First-principles data

LaAgMo2O8 (silver lanthanum molybdate) [I-4, #82], at 5 GPa
functional: DFT-HSE06
calculated VBM–CBM gap: 3.76 eV

Sn5SSe2Te2 [R-3m, #166], on the lattice of Pb5SSe2Te2
functional: DFT (LDA)
calculated VBM–CBM gap: 0.00 eV

Pb3ZnS4 [Amm2]
functional: DFT-r2SCAN
calculated VBM–CBM gap: 0.94 eV

AcGaF6 [R-3m, #166], at 12 GPa
functional: r2SCAN50
calculated VBM–CBM gap: 13.45 eV